{"formula": "WC-type tantalum nitride", "case": "(10-10) surface orientation, [0001] transport direction, no grain boundaries, purely diffuse surface scattering", "xc": "r2SCAN + a Boltzmann size-effect model", "remark": "not checked against measurements; its bulk resistivity comes from a calculation that missed its lab check", "thin-film resistivity at 295 K (5 nm thick) [μΩ cm]": 360, "thin-film resistivity at 295 K (10 nm thick) [μΩ cm]": 226, "thin-film resistivity at 295 K (20 nm thick) [μΩ cm]": 149}
{"formula": "Ca/Ta co-substituted wurtzite GaN with cation-site fractions of 16.7% Ca and 8.33% Ta", "case": "no applied stress, one SQS realization with cell contents Ga36Ca8Ta4N48, uniformly poled (one domain)", "xc": "DFT (LDA)", "remark": "not checked against measurements", "piezoelectric constant e33 [C/m²]": 1.16, "piezoelectric constant e31 [C/m²]": -0.47, "piezoelectric constant e15 [C/m²]": -0.33, "piezoelectric constant e31,f of a clamped film [C/m²]": -0.98}
{"formula": "gas-phase reaction NbF2 → NbF + F", "xc": "r2SCAN-D4//PBE0-D3(BJ)", "remark": "not checked against measurements", "bond dissociation enthalpy at 298 K [kJ/mol]": 639.7}
{"formula": "a shorted capacitor of wurtzite Al0.67Sc0.33N (0001) between SrO-ended SrMoO3(001) electrodes", "case": "8 cation planes thick, ordered alloy with zigzag chains of the rarer cation, cubic perovskite SrMoO3 strained to fit the film, abrupt single-domain model, planes counted from the interface that the polarization points away from", "xc": "r2SCAN+rVV10", "remark": "not checked against measurements; an electrode reconstructed", "out-of-plane polar cation-anion offset in cation plane 7 [Å]": 0.35, "out-of-plane polar cation-anion offset in cation plane 8 [Å]": 0.27}